DFT results

RPBE ΔSCF on r2SCAN+rVV10 geometries run on adsorbate-free Rh (111) facet, surface Rh atom (bonded to 9 Rh, and to Zn of the adsorbate; level with the adsorbate-free surface's top heavy atom; one of 3 alike) beside the adsorbed product of the step ZnEt2 → ZnEt* + Et*, adsorbate coverage of 1.01 per nm² (remark: its lab check passed, but had no case like this; the product may have lower forms) finished: Rh 3d5/2 BE (vs. EF, one-point calibration to experiment) = 306.79 eV, Rh 3d5/2 CLS relative to the substrate component = -0.43 eV